At the LDA on r2SCAN+rVV10 geometries level, the (314̄0)-oriented 180° domain wall in InN with the wurtzite structure (kinked IDB*, kink spacing 3½ cells, migrating by kink motion, +2% biaxial strain perpendicular to the polar axis) (remark: not checked against measurements; one structure has almost no gap) shows a domain wall energy density of 221.7 mJ/m² and a ΔE‡ for a one-step displacement of the whole domain wall, per wall area of 81.5 mJ/m².
At the r2SCAN on r2SCAN+rVV10 geometries level, the (112̄0)-oriented 180° domain wall in Al₀.₈₃₃Gd₀.₁₆₇N with the wurtzite structure ((11-20) armchair IDB, one 240-site random-alloy cell) (remark: not checked against measurements) shows a domain wall energy density of 242 mJ/m².
According to HSE06 on r2SCAN+rVV10 geometries, the 180° DW on (010) in o-Hf₀.₉₁₇La₀.₀₄₂Ta₀.₀₄₂O₂ (Pca21) (tetragonal mode unchanged in sign across the wall, no offset between polar layers, one random occupation of a 216-site cell) (remark: not checked against measurements; a layer may have turned towards the monoclinic phase) has a domain wall energy density of 283 mJ/m².
According to LDA on r2SCAN+rVV10 geometries, the (100) boundary between ferroelectric domains with polarizations 180° apart in tetragonal KNbO₃ (out-of-plane-polarized, biaxial in-plane strain ε∥ = -2%) (remark: not checked against measurements) has a domain wall energy density of 26.8 mJ/m².
According to HSE06 on r2SCAN+rVV10 geometries, the 180° domain wall on (110) in polar orthorhombic (Pca21) ZrO2 (with the tetragonal pattern reversed and the polar layers shifted by half a cell) (remark: not checked against measurements) has a domain wall energy density of 536.2 mJ/m² and a DW motion barrier for a uniform one-step displacement of the whole wall, O confined to its cation tetrahedron of 224.0 mJ/m².
At the HSE06 on r2SCAN+rVV10 geometries level, the (112̄0)-oriented 180° domain wall in AlN with the wurtzite structure (armchair polarity-inversion boundary at +3% biaxial strain across the c axis) (remark: not checked against measurements) shows a domain wall energy density of 246.5 mJ/m² and a ΔE‡ for a one-step displacement of the whole domain wall, per wall area of 218.7 mJ/m².
At the DFT-PBEsol level, the 180° DW on (010) in o-HfO₂ (Pca21) (unflipped tetragonal pattern, half-cell-shifted polar layers, under +3% (a) and 0% (b) strain orthogonal to the polar axis) (remark: not checked against measurements) shows a domain wall energy density of 281.9 mJ/m², a DW motion barrier for a uniform one-step displacement of the whole wall, O confined to its cation tetrahedron of 38.6 mJ/m² and a polarisation change across the wall, with oxygen remaining in its cation tetrahedron of 95.0 μC/cm².
According to DFT-PBEsol, the (213̄0)-oriented 180° domain wall in GaN with the wurtzite structure (kinked IDB*, kink spacing 2½ cells, migrating by kink motion, -2% biaxial strain perpendicular to the polar axis) (remark: not checked against measurements) has a domain wall energy density of 409.5 mJ/m², a ΔE‡ for a one-step displacement of the whole domain wall, per wall area of 237.3 mJ/m² and a polarisation change across the domain wall of 284.2 μC/cm².
At the DFT-r2SCAN level, the 180° (112̄0) wall in R3c-structured LiTaO₃ (Y wall, -1% biaxial strain perpendicular to the polar axis) (remark: not checked against measurements) shows a domain wall energy density of 87.9 mJ/m², a ΔE‡ for a one-step displacement of the whole domain wall, per wall area of 29.7 mJ/m² and a polarisation change across the domain wall of 126.3 μC/cm².
At the r2SCAN on r2SCAN+rVV10 geometries level, the 180° domain wall on (10-10) in wurtzite Al0.667Yb0.333N (the zigzag inversion boundary IDB*, one random arrangement of 216 sites) (remark: not checked against measurements) shows a domain wall energy density of 147 mJ/m² and an average Peierls-type barrier for one-step motion of a flat domain wall of 372 mJ/m².
According to DFT-r2SCAN, the (314̄0)-oriented 180° domain wall in BN with the wurtzite structure (kinked IDB*, kink spacing 3½ cells, migrating by kink motion, +4% biaxial strain perpendicular to the polar axis) (remark: not checked against measurements) has a domain wall energy density of 743.6 mJ/m², a ΔE‡ for a one-step displacement of the whole domain wall, per wall area of 444.5 mJ/m² and a polarisation change across the domain wall of 402.9 μC/cm².
At the r2SCAN+rVV10 level, the (314̄0)-oriented 180° domain wall in ZnO with the wurtzite structure (kinked IDB*, kink spacing 3½ cells, migrating by kink motion, +1% biaxial strain perpendicular to the polar axis) (remark: not checked against measurements) shows a domain wall energy density of 189.2 mJ/m², a ΔE‡ for a one-step displacement of the whole domain wall, per wall area of 55.7 mJ/m², a depinning field for rigid motion of the whole domain wall at 0 K of 15 MV/cm and a polarisation change across the domain wall of 161.4 μC/cm².
According to r2SCAN+rVV10, the (213̄0)-oriented 180° domain wall in CdS with the wurtzite structure (kinked IDB*, kink spacing 2½ cells, migrating by kink motion, -3% biaxial strain perpendicular to the polar axis) (remark: not checked against measurements) has a domain wall energy density of 169.3 mJ/m², a ΔE‡ for a one-step displacement of the whole domain wall, per wall area of 86.4 mJ/m², a depinning field for rigid motion of the whole domain wall at 0 K of 22 MV/cm and a polarisation change across the domain wall of 119.0 μC/cm².
According to LDA on r2SCAN+rVV10 geometries, the (101̄0)-oriented 180° domain wall in ZnS with the wurtzite structure (m-plane IDB*, +2% basal-plane biaxial strain) (remark: not checked against measurements) has a domain wall energy density of 150.9 mJ/m² and a ΔE‡ for a one-step displacement of the whole domain wall, per wall area of 239.2 mJ/m².
At the PBEsol on r2SCAN+rVV10 geometries level, the 180° DW on (010) in o-Zr₀.₈₀₆Ti₀.₁₉₄O₂ (Pca21) (tetragonal mode unchanged in sign across the wall, no offset between polar layers, one random occupation of a 216-site cell) (remark: not checked against measurements; the walls aren't all flat) shows a domain wall energy density of 99 mJ/m².
According to PBEsol on r2SCAN+rVV10 geometries, the 180° domain wall on (11-20) in wurtzite Al0.500Sc0.250Y0.250N (the armchair inversion boundary, one random arrangement of 240 sites) (remark: not checked against measurements) has a domain wall energy density of 154 mJ/m² and an average Peierls-type barrier for one-step motion of a flat domain wall of 111 mJ/m².
At the r2SCAN+rVV10 level, the 180° DW on (010) in o-Hf₀.₉₄₄Ce₀.₀₅₆O₂ (Pca21) (tetragonal mode unchanged in sign across the wall, no offset between polar layers, one random occupation of a 216-site cell) (remark: not checked against measurements) shows a domain wall energy density of 404 mJ/m² and a mean barrier for the wall to move one step, held flat (with oxygen staying in its cation tetrahedron) of 71 mJ/m².
According to PBEsol on r2SCAN+rVV10 geometries, the (101̄0)-oriented 180° domain wall in Ga₀.₉₅₄B₀.₀₄₆N with the wurtzite structure (inversion boundary IDB* with zigzag structure, one sample of random alloy disorder on 216 sites) (remark: not checked against measurements) has a domain wall energy density of 313 mJ/m² and an average Peierls-type barrier for one-step motion of a flat domain wall of 539 mJ/m².
At the LDA on r2SCAN+rVV10 geometries level, the (112̄0)-oriented 180° domain wall in Al₀.₁₆₇Ga₀.₈₃₃N with the wurtzite structure ((11-20) armchair IDB, one 240-site random-alloy cell) (remark: not checked against measurements) shows a domain wall energy density of 379 mJ/m² and an average Peierls-type barrier for one-step motion of a flat domain wall of 330 mJ/m².
According to LDA on r2SCAN+rVV10 geometries, the (112̄0)-oriented 180° domain wall in Zn₀.₇₅₀Cd₀.₂₅₀O with the wurtzite structure ((11-20) armchair IDB, one 240-site random-alloy cell) (remark: not checked against measurements) has a domain wall energy density of 190 mJ/m² and an average Peierls-type barrier for one-step motion of a flat domain wall of 128 mJ/m².
At the LDA on r2SCAN+rVV10 geometries level, the 180° DW on (010) in o-Hf₀.₅Zr₀.₅O₂ (Pca21) (with the tetragonal pattern reversed and the polar layers in register, which is locally Pbca, cations ordered in planes that alternate along c, at +1% biaxial strain across the polar axis) (remark: not checked against measurements) shows a domain wall energy density of -18.1 mJ/m² and a DW motion barrier for a uniform one-step displacement of the whole wall, O confined to its cation tetrahedron of 572.0 mJ/m².
At the HSE06 on r2SCAN+rVV10 geometries level, the head-to-tail 90° domain wall on (011) in polar orthorhombic (Pca21) Hf0.75Zr0.25O2 (a twin that exchanges b and c, by the operation (-a,c,b), cations ordered with one Zr in each 12-atom cell) (remark: not checked against measurements) shows a domain wall energy density of 586.2 mJ/m² and a DW motion barrier for a uniform one-step displacement of the whole wall, O confined to its cation tetrahedron of 85.8 mJ/m².
According to LDA on r2SCAN+rVV10 geometries, the 180° domain wall on (11-20) in wurtzite Al0.917Sc0.042B0.042N (the armchair inversion boundary, one random arrangement of 240 sites) (remark: not checked against measurements) has a domain wall energy density of 291 mJ/m² and an average Peierls-type barrier for one-step motion of a flat domain wall of 266 mJ/m².
According to r2SCAN+rVV10, the (101̄0)-oriented 180° domain wall in MgSe with the wurtzite structure (IDB* wall with zigzag geometry) (remark: not checked against measurements) has a domain wall energy density of 82.7 mJ/m², a ΔE‡ for a one-step displacement of the whole domain wall, per wall area of 179.3 mJ/m², a depinning field for rigid motion of the whole domain wall at 0 K of 21 MV/cm and a polarisation change across the domain wall of 101.0 μC/cm².